Computed values

ωB97M-V without VV10//ωB97X-D3(BJ) predicts that gaseous Hf(CF3)(NMe2)3 (name: tris(dimethylamido)(trifluoromethyl)hafnium) (remark: not checked against measurements) has a mean static electronic polarizability of 24.0 Å³.

r²SCAN molecular dynamics gives one impact of a neutral 50 eV Ar atom on clean Cu(111) (incident at 75° from the normal, on a line that passes 1.68 Å from Cu at the top and 0.98 Å from Cu at the top, slab at 0 K, depths below the host's highest atom, negative above it) (remark: one trajectory, not a mean) a depth of the projectile (at 25.9 fs) of -2.96 Å, a depth of the projectile (at 30.1 fs) of -2.80 Å, a depth of the projectile (at 59.7 fs) of -1.78 Å, a depth of the projectile (at 74.4 fs) of -1.65 Å, a depth of the projectile (at 85.8 fs) of -1.90 Å and a depth of the projectile (at 115.9 fs) of -3.02 Å.

RPBE on rescaled r²SCAN geometries predicts that N trapped at a vacancy of Mo in Mo2C in Pbcn (N next to 5 Mo, host C displaced off the lattice sites, including the vacancy's formation, N taken from N2 gas, removed Mo referred to the pure element) (remark: not checked against measurements) has a solution energy (without zero-point energy) of 2.52 eV and a solution energy (with zero-point energy from r2SCAN) of 2.55 eV.

GGA-PBEsol predicts that titanium atoms randomly occupying aluminum lattice sites in AlNi in Pm-3m (11.8 per 100 lattice sites, or 24% of the Al sites) has a root-mean-square displacement of the atoms from their lattice sites of 0.04 Å and a largest principal strain against the perfect crystal at equal volume (in any cell, uncertain by up to 2 points) of 0.2 %.

HSE predicts that a H–vacancy defect pair (H_i–V_P) in GaP (charge -1, spin 1/2, about Cs symmetry, nucleus: H with 1 Ga at 1.59 Å, part of the defect, 2.29 Å from the atom with the most spin) has a principal ¹H hyperfine value (smallest in size) of -4.20 MHz, a principal ¹H hyperfine value (middle in size) of -29.1 MHz and a principal ¹H hyperfine value (largest in size) of -29.7 MHz.

r²SCAN+rVV10 with PBEsol's Born charges and ε∞ predicts that perovskite-type SrZrO3 in which hafnium replaces 6 of the zirconium atoms in 8 formula units (one quasi-random cell, stress-free, space group P21/m, pseudocubic axes a ≤ b ≤ c, single domain at 0 K and fixed strain) (remark: this method missed its lab check) has a lowest principal static permittivity of 26.7, a middle principal static permittivity of 29.9 and a highest principal static permittivity of 30.5.

RPBE//rev-vdW-DF2 gives H2 adsorbed on Si-terminated tetragonal WSi2(112) precovered with 9.6 Cl per nm² (1.24 nm² cell) (remark: the same calculation in rev-vdW-DF2 missed its lab check on clean surfaces; a stray imaginary mode, so a lower structure may lie near; the surface itself rearranges; the layer rearranges into a lower form than its reference; the search may have missed a lower arrangement of the layer; may include a further rebuilding of the surface) an adsorption energy (negative if bound) of 0.01 eV and a change in adsorption energy from the clean surface (positive if weaker) of -0.01 eV.

RPBE predicts that a single Hf adatom at an A step (with a square microfacet) of Ag(111) (remark: the same calculation in r2SCAN+rVV10 missed its lab check on barriers; the adatom is metastable, as it's lower once it enters or rearranges the surface) has a hopping barrier on the upper terrace of 0.069 eV, a hopping barrier along the step's foot of 0.385 eV, a barrier for descending the step by a hop, from its upper edge of 0.793 eV, a Ehrlich-Schwoebel barrier by a hop (descent saddle less terrace saddle) of 0.724 eV, a barrier for descending the step by exchange, from its upper edge of 0.142 eV and a Ehrlich-Schwoebel barrier by exchange (descent saddle less terrace saddle) of 0.074 eV.

optB88-vdW//rev-vdW-DF2 gives the reaction H2* → 2 H* on Si-terminated MnP-type RhSi(011) (axes b < a < c) precovered with 15.2 H per nm² (1.58 nm² cell) (remark: not checked against measurements) a reaction energy (each species adsorbed separately) of 0.32 eV.

a collision-limit estimate on CCSD(T)//PBE0-D3(BJ) predicts that the gas-phase reaction Sc(OMe)3 → Sc(OMe)2 + OMe (remark: not checked against measurements) has a log10 of an upper bound on the high-pressure rate constant in s⁻¹ (200 °C) of -35.1, a log10 of an upper bound on the high-pressure rate constant in s⁻¹ (300 °C) of -25.7 and a log10 of an upper bound on the high-pressure rate constant in s⁻¹ (400 °C) of -19.0.

DD-RSH-CAM gives substitutional Se on the O site (Se_O) in rhombohedral BaO3Ti a distance from the Se atom to its nearest neighbour, O (charge +4) of 1.75 Å, a displacement of the Se atom from the lattice site (charge +4) of 1.06 Å, a distance from the Se atom to its nearest neighbour, O (charge +2) of 1.84 Å, a displacement of the Se atom from the lattice site (charge +2) of 0.27 Å, a distance from the Se atom to its nearest neighbour, Ti (charge 0) of 2.35 Å and a displacement of the Se atom from the lattice site (charge 0) of 0.08 Å.

DD-PBE0 on HSE06 geometries predicts that B on C's site next to Mg on C's site in C in Fd-3m (charge 0, spin 1/2, about Cs symmetry, nucleus: C with 4 C at 1.53 to 1.55 Å, 2.33 Å from the atom with the most spin) has an isotropic ¹³C hyperfine coupling a of 26.4 MHz, an axial ¹³C hyperfine coupling b (A∥ = a + 2b) of 4.91 MHz and a net spin on the atom (in its Voronoi cell) of 0.036 electrons.